DFT results

crystal & symmetry & system & theory & calculated band gap E$_g$ [eV] \\
\hline
CrIrGa2 & Fm-3m & (110) surface, 10.7 Å film & HSE06 hybrid DFT & 0.00 \\